With HSE06 hybrid DFT, we obtain for Cu3NbNi3Ru3Ta2 (P-1) a density of states within about 0.4 eV of the Fermi level of 0.219 states/eV per atom and an energy of mixing from NbRuNiCu and TaRuNiCu in the Pmmm structure of 0.085 meV/atom.
Calculations on AuLiY (Cm) with r2SCAN+SOC yield a density of states within about 0.4 eV of the Fermi level of 0.671 states/eV per atom.
With r2SCAN meta-GGA, we obtain for AuCr3Ir2Zr6 (Cmmm) a density of states within about 0.4 eV of the Fermi level of 0.693 states/eV per atom, a spin polarisation near the Fermi level of -38.63 % and a largest spin moment on one atom of 2.698 μB.
With DFT (PBEsol), we obtain for CoGe2Ni2Pt (P4mm) a density of states within about 0.4 eV of the Fermi level of 0.802 states/eV per atom, a highest zone-centre vibration of the computed cell of 345.0 cm⁻¹ and an energy of mixing from PtNi3Ge2 and PtCo3Ge2 in the P4mm structure of 6.047 meV/atom.
Calculations on AlPd3 (Immm) with r2SCAN-L yield a density of states within about 0.4 eV of the Fermi level of 0.553 states/eV per atom.
With LDA (VWN), we obtain for Co3Ta (Fmmm) a density of states within about 0.4 eV of the Fermi level of 1.293 states/eV per atom, a spin polarisation near the Fermi level of -30.09 % and a largest spin moment on one atom of 0.846 μB.
Calculations on CaNi3Si6Sr2 (C2/m) with DFT-LDA yield a density of states within about 0.4 eV of the Fermi level of 0.367 states/eV per atom.
Calculations on L12 ZrPt3 (Pm-3m) with r2SCAN meta-GGA yield a density of states within about 0.4 eV of the Fermi level of 0.275 states/eV per atom, a shear modulus (Hill average) of 112.1 GPa, a Young's modulus (Hill average) of 291.6 GPa, an elastic constant C11 of 363.8 GPa, an elastic constant C12 of 182.7 GPa and an elastic constant C44 of 129.4 GPa.
With DFT (PBEsol), we obtain for CrMo3Nb2 (R-3m) a density of states within about 0.4 eV of the Fermi level of 1.107 states/eV per atom, a shear modulus (Hill average) of 44.15 GPa, a Young's modulus (Hill average) of 124.7 GPa, a highest zone-centre vibration of the computed cell of 375.6 cm⁻¹, an energy of mixing from NbCr2 and NbMo2 in the Fd-3m structure of 18.04 meV/atom and a Poisson's ratio (Hill average) of 0.412.
Calculations on ZnCdAs4 (P2/m) with HSE06 hybrid DFT yield a density of states within about 0.4 eV of the Fermi level of 0.325 states/eV per atom and an energy of mixing from CdAs2 and ZnAs2 in the P-3m1 structure of 11.46 meV/atom.
With r2SCAN meta-GGA, we obtain for Au3In (Pm-3m) a density of states within about 0.4 eV of the Fermi level of 0.309 states/eV per atom and a highest zone-centre vibration of the computed cell of 139.0 cm⁻¹.
Calculations on ordered Hf0.5Ti0.5Nb4 (Cmmm) with r2SCAN meta-GGA yield a density of states within about 0.4 eV of the Fermi level of 1.426 states/eV per atom, a highest zone-centre vibration of the computed cell of 217.5 cm⁻¹ and an energy of mixing from TiNb4 and HfNb4 in the Fmmm structure of 1.031 meV/atom.
Calculations on Ru4Zn3NiP4 (P-43m) with WC (remark: doubtful) yield a density of states within about 0.4 eV of the Fermi level of 0.545 states/eV per atom.
Calculations on VPd3 (Fmmm) with DFT (PBEsol) yield a density of states within about 0.4 eV of the Fermi level of 0.895 states/eV per atom, a spin polarisation near the Fermi level of 14.66 % and a largest spin moment on one atom of 0.337 μB.
Calculations on As2BeP2Pb2Zn (P1) with optPBE-vdW yield a density of states within about 0.4 eV of the Fermi level of 0.115 states/eV per atom.
Calculations on LiGeAs (R3m) with DFT (PBEsol) yield a density of states within about 0.4 eV of the Fermi level of 0.152 states/eV per atom and a highest zone-centre vibration of the computed cell of 279.2 cm⁻¹.
With HSE06 hybrid DFT, we obtain for InO4W (P21/c) (uniaxial ε_[100] = -3.6%, ε_⊥ = 0) a density of states within about 0.4 eV of the Fermi level of 0.309 states/eV per atom, an energy relative to the unstrained cell of 13.51 meV/atom and a uniaxial stress, positive in tension of -10.36 GPa.
With optB88-vdW, we obtain for Nb4Rh4SbSn3 (P-43m) (same cell size and shape as Nb4Rh4Bi3Sb) a density of states within about 0.4 eV of the Fermi level of 1.020 states/eV per atom.
With TASK, we obtain for Al3Ga2O8 (C2/m) a density of states within about 0.4 eV of the Fermi level of 0.384 states/eV per atom.
With r2SCAN meta-GGA, we obtain for BaCu4Mg4Sr (Cmmm) a density of states within about 0.4 eV of the Fermi level of 0.536 states/eV per atom, a highest zone-centre vibration of the computed cell of 251.3 cm⁻¹ and an energy of mixing from BaMg2Cu2 and SrMg2Cu2 in the I4/mmm structure of 4.023 meV/atom.
With r2SCAN meta-GGA, we obtain for Mn3AgN (P-4m2) a density of states within about 0.4 eV of the Fermi level of 0.510 states/eV per atom and a largest spin moment on one atom of 3.541 μB. In the lab, Mn3AgN (Pm-3m) shows an ordered moment of 3.1 μB (for Mn).
With HSE12+SOC, we obtain for Hf2Nb2In (I4/mmm) a density of states within about 0.4 eV of the Fermi level of 0.664 states/eV per atom.
With DFT-LDA, we obtain for CMo2N2Zr (I4/mmm) a density of states within about 0.4 eV of the Fermi level of 0.527 states/eV per atom.
With HSE12s, we obtain for Pb3SbY4Zr4 (I4mm) a density of states within about 0.4 eV of the Fermi level of 0.597 states/eV per atom.
With HSE06+D3(BJ), we obtain for AlGa5N3P3 (Cm) a density of states within about 0.4 eV of the Fermi level of 0.042 states/eV per atom and an energy of mixing from Al2NP and Ga2NP in the R3m structure of 16.18 meV/atom.
Calculations on MoNb3S8 (R3m) with rVV10 yield a density of states within about 0.4 eV of the Fermi level of 0.670 states/eV per atom, a shear modulus (Hill average) of 28.70 GPa, a Young's modulus (Hill average) of 72.97 GPa, an elastic constant C11 of 178.6 GPa, an elastic constant C12 of 56.18 GPa and an elastic constant C13 of 12.88 GPa.
With SOGGA, we obtain for ZnBeAsH (P3m1) a density of states within about 0.4 eV of the Fermi level of 0.180 states/eV per atom.
With r2SCAN meta-GGA, we obtain for MoRu9W2 (P-3m1) a density of states within about 0.4 eV of the Fermi level of 0.867 states/eV per atom.
With rSCAN, we obtain for AlB2-type TiB2 (P6/mmm) a density of states within about 0.4 eV of the Fermi level of 0.135 states/eV per atom.
Calculations on Nb5Si (Cmmm) with r2SCAN meta-GGA yield a density of states within about 0.4 eV of the Fermi level of 0.808 states/eV per atom.
With GFN1-xTB (tight binding), we obtain for AlAs2B3N2 (Cmm2) (remark: doubtful: it relaxed to a cell whose proportions differ from the given one's by over 8%) a density of states within about 0.4 eV of the Fermi level of 0.128 states/eV per atom and a highest zone-centre vibration of the computed cell of 809.5 cm⁻¹.
With r2SCAN-L, we obtain for Au2Pt3Rh3Zn4 (I4/mmm) (-1.6% axial strain in the [001] direction) a density of states within about 0.4 eV of the Fermi level of 0.672 states/eV per atom.